{"compound": "Pt9Sn2Bi", "space_group": "P4/mmm", "system": "neutral Bi_Pt center (site 4 of 4), 24-atom supercell", "method": "PBEsol", "density of states within about 0.4 eV of the Fermi level [states/eV per atom]": 0.542}
{"compound": "AuIn2", "space_group": "Fm-3m", "system": "Ru substituting for In, 25% Ru", "method": "MGGAC", "density of states within about 0.4 eV of the Fermi level [states/eV per atom]": 0.673}
{"compound": "Co4Pd(11-20) surface", "space_group": "R-3m", "system": "t_film = 7.6 Å", "method": "HSEsol", "remark": "doubtful: the cells may be in different spin or electronic states, so their differences needn't come from the stated change", "net magnetic moment [μB/atom]": 1.67}
{"compound": "Hg6Cd2Se3STe4", "space_group": "Pm", "method": "HSE06", "calculated band gap [eV]": 0.00}